Calculated properties

ordered Zr0.5Ti0.5NiH3 (Amm2, no. 38) | r²SCAN | net magnetic moment: 0.0 μB per atom
SrGa2 (P6/mmm, no. 191) | r²SCAN | volume: 26 Å³ per atom
SrZn2As2 (P-3m1, no. 164), (0001) slab | r²SCAN | surface energy: 0.5 J/m²
Sr3FeO6 (P2_1/c, no. 14) | r²SCAN | density: 4.93 g/cm³ | energy above competing phases: 115 meV/atom | cohesive energy: 4.98 eV/atom
palmierite-type Ba3Nb2O8 | r²SCAN | density: 5.32 g/cm³ | energy above competing phases: 24 meV/atom | cohesive energy: 6.37 eV/atom
HfZr2C2 (C2/c, no. 15) | r²SCAN | density: 8.26 g/cm³ | energy above competing phases: 54 meV/atom | cohesive energy: 7.44 eV/atom | states at Fermi level: 0.45 per eV per atom
ZrWO4 (P-1, no. 2) | HSE | computed band gap: 1.5 eV
AgAsO2 (P2_1, no. 4) | HSE | computed band gap: 3.6 eV